First-principles data

According to GGA-PBE, CuZn(11-20) in No. 166 (7.9 Å film) (remark: doubtful) has a mean density of states in a window of roughly ±0.2 eV centred on EF of 0.293 states/eV per atom.

At the GGA-PBEsol level, a sheet of 1T-TiSe2 in P-3m1 (3 layers) shows a mean density of states in a window of roughly ±0.2 eV centred on EF of 0.303 states/eV per atom.

According to GGA-PBE, RuZnB4(110) in No. 25 (4.9 Å film) has a mean density of states in a window of roughly ±0.2 eV centred on EF of 0.273 states/eV per atom.

At the BLYP level, ScTaAl2(100) in No. 31 (3.8 Å film) shows a mean density of states in a window of roughly ±0.2 eV centred on EF of 1.188 states/eV per atom.

At the GGA-PBEsol level, AuCuSn2(11-20) in No. 164 (8.6 Å film) shows a mean density of states in a window of roughly ±0.2 eV centred on EF of 0.482 states/eV per atom.

According to GGA-PBE, a thin film exposing the (100) face of ordered W0.5Mo0.5Si2 (about 8 Å thick ({001} on the underlying tetragonal axes), with As for the outermost Si) has a mean density of states in a window of roughly ±0.2 eV centred on EF of 0.741 states/eV per atom.

According to GGA-PBEsol, NiFe(100) in No. 59 (5.0 Å film) has a mean density of states in a window of roughly ±0.2 eV centred on EF of 1.231 states/eV per atom, a spin polarisation of the electronic states near the Fermi level of -69.58 % and a largest atomic spin magnetic moment of 2.953 μB.

At the GGA-PBE level, a thin film exposing the (100) face of PdAg3 (about 10 Å thick) shows a mean density of states in a window of roughly ±0.2 eV centred on EF of 0.289 states/eV per atom.

According to GGA-PBEsol, Nb2CN in No. 156 has a mean density of states in a window of roughly ±0.2 eV centred on EF of 0.684 states/eV per atom.

At the GGA-PBE level, Ti4Al2CN(10-10) in No. 164 (10.5 Å film) shows a mean density of states in a window of roughly ±0.2 eV centred on EF of 0.735 states/eV per atom.

According to GGA-PBEsol, α-Ti2O3(0001) (9.3 Å film) has a mean density of states in a window of roughly ±0.2 eV centred on EF of 1.013 states/eV per atom.

At the MS2 level, a thin film exposing the (001) face of Fe (about 13 Å thick) shows a mean density of states in a window of roughly ±0.2 eV centred on EF of 0.969 states/eV per atom, a spin polarisation of the electronic states near the Fermi level of 8.10 % and a largest atomic spin magnetic moment of 3.040 μB.

At the GGA-PBE level, a 2D form of TaNbS2Se2 in No. 12 (2 layers) shows a mean density of states in a window of roughly ±0.2 eV centred on EF of 0.518 states/eV per atom.

According to GGA-PBE, Al2Ni(11-20) in No. 164 (9.7 Å film) (remark: doubtful: the k-mesh, or the interpolation on it, may be too coarse) has a mean density of states in a window of roughly ±0.2 eV centred on EF of 0.584 states/eV per atom.

At the GGA-PBE level, CoPdGe2(100) in No. 4 (4.8 Å film) shows a mean density of states in a window of roughly ±0.2 eV centred on EF of 0.822 states/eV per atom.

At the GGA-PBE level, Sb2POCl in No. 129 shows a mean density of states in a window of roughly ±0.2 eV centred on EF of 0.185 states/eV per atom.

At the GGA-PBE level, Au4Ag(001) in No. 71 (22.1 Å film) shows a mean density of states in a window of roughly ±0.2 eV centred on EF of 0.273 states/eV per atom.

At the DFT-LDA level, a 2D form of TaPtAs2Br2 in No. 6 (1 layer) shows a mean density of states in a window of roughly ±0.2 eV centred on EF of 0.489 states/eV per atom.

According to GGA-PBEsol, Hf2ZrMoPb2(001) in No. 71 (22.7 Å film) has a mean density of states in a window of roughly ±0.2 eV centred on EF of 0.539 states/eV per atom.

According to DFT-LDA, a (001) film of Al2Cu (about 13 Å thick ({111} on the underlying cubic axes), with Ni for the outermost Cu) has a mean density of states in a window of roughly ±0.2 eV centred on EF of 0.432 states/eV per atom.

According to GGA-PBE, Pt2InAs(100) in No. 31 (7.4 Å film) has a mean density of states in a window of roughly ±0.2 eV centred on EF of 0.373 states/eV per atom.

According to GGA-PBEsol, Fe2Ni in No. 164 has a mean density of states in a window of roughly ±0.2 eV centred on EF of 1.269 states/eV per atom, a Fermi-surface average of vF of 2.576 10⁵ m/s, a spin polarisation of the electronic states near the Fermi level of -70.60 % and a largest atomic spin magnetic moment of 2.567 μB.

At the GGA-PBEsol level, Ti3Nb2N5(110) in No. 139 (6.4 Å film) shows a mean density of states in a window of roughly ±0.2 eV centred on EF of 0.464 states/eV per atom.

According to GGA-PBEsol, TaWN2 in Imm2 has a mean density of states in a window of roughly ±0.2 eV centred on EF of 0.339 states/eV per atom and a Fermi-surface average of vF of 5.607 10⁵ m/s.

At the r²SCAN level, B2 LiAg(110) (8.9 Å film) shows a mean density of states in a window of roughly ±0.2 eV centred on EF of 0.293 states/eV per atom.

At the GGA-PBE level, W3Ni(111) in No. 221 (4.5 Å film) shows a mean density of states in a window of roughly ±0.2 eV centred on EF of 1.118 states/eV per atom.

At the GGA-PBEsol level, the (010) surface of α-Bi2Pd in C2/m (6.4 Å film) shows a mean density of states in a window of roughly ±0.2 eV centred on EF of 0.558 states/eV per atom.

According to r2SCAN+rVV10, a 2D form of Ti2CTe2 in No. 139 (1 layer) has a mean density of states in a window of roughly ±0.2 eV centred on EF of 0.725 states/eV per atom.

At the GGA-PBE level, CoVP2 in No. 194 shows a mean density of states in a window of roughly ±0.2 eV centred on EF of 0.590 states/eV per atom, a Hill shear modulus of 92.71 GPa, an E_VRH of 238.2 GPa, an elastic tensor component C11 of 256.3 GPa, an elastic tensor component C12 of 121.7 GPa and an elastic tensor component C13 of 150.2 GPa.

At the r²SCAN level, δ-TiN shows a mean density of states in a window of roughly ±0.2 eV centred on EF of 0.407 states/eV per atom and a Fermi-surface average of vF of 7.318 10⁵ m/s.

According to GGA-PBE, the (100) surface of Ni2Au in C2/m (13.1 Å film) has a mean density of states in a window of roughly ±0.2 eV centred on EF of 1.550 states/eV per atom, a spin polarisation of the electronic states near the Fermi level of -76.42 % and a largest atomic spin magnetic moment of 0.750 μB.

According to PBE+D3(BJ), a 2D form of ZrTiSe2Te2 in No. 6 (3 layers) (remark: doubtful) has a mean density of states in a window of roughly ±0.2 eV centred on EF of 0.290 states/eV per atom.